DFT results

formula & case & functional & result \\
\hline
transition state for the gas-phase silylation reaction ZrF4 + SiHCl3 → Zr(SiCl3)F3 + HF & singlet channel, step 1 out of 2 & ωB97X-D3(BJ) & H–F separation for the bond created by the reaction 1.08 angstrom; H–F Mayer BO (bond made in the reaction) 0.57 \\
TS of the protolysis Ti(CH3O)F3(g) + CH3OH(g) → Ti(CH3O)2F2(g) + HF(g) & singlet PES & ωB97X-D3(BJ) & interatomic distance R(H-F) of the incipient bond 1.13 angstrom; Mayer's bond order for the nascent hydrogen-fluorine bond 0.52 \\